{"formula": "MoF6 on H-precovered Mo(110) (10.7 H/nm²)", "case": "supercell area of 1.12 nm²", "xc": "optB88-vdW//rev-vdW-DF2", "remark": "the same calculation in rev-vdW-DF2 missed its lab check on clean surfaces; a bond is so stretched that an adsorbate may be little more than its pieces; an adsorbed state may be short-lived; a ligand has nearly left the adsorbed molecule; it binds differently on the clean surface", "change in adsorption energy from the clean surface (positive if weaker) [eV]": 0.47}
{"formula": "NH2NH adsorbed on a (0001) ruthenium surface already carrying 1.9 acetylacetonate groups per square nanometer", "case": "1.59 nm² cell, acac: acetylacetonate", "xc": "RPBE//rev-vdW-DF2", "remark": "the same calculation in rev-vdW-DF2 missed its lab check on clean surfaces; the clean surface's cell may differ in width", "change in adsorption energy from the clean surface (positive if weaker) [eV]": 0.45}